crystal & space group & system & method & computed forbidden gap width at the crystal surface [eV] \\
\hline
CrPSe3 & P2_1/m, #11 & (001) face, PSe-terminated, with 2 Se beneath & r²SCAN+rVV10 & 0.42 \\